| formula | space group | system | method | density of electronic states g(E) within roughly 0.4 eV on either side of the Fermi level [states/eV per atom] |
|---|---|---|---|---|
| PbO2 | Pnma | Li substituting for Pb, 1 in 8 | r2SCAN+SOC | 0.905 |